1. Ru(10-10) without adsorbates, recoil ejection of Ru from the surface, outermost Ru atom (8 Ru–Ru bonds to the surface) given a recoil energy of 8.388 eV along the outward normal, 0.92 nm² cell, 0 K, single trajectory: r²SCAN molecular dynamics upward displacement of the Ru atom at 150.46 fs 3.53 Å, upward displacement of the Ru atom at 198.46 fs 4.06 Å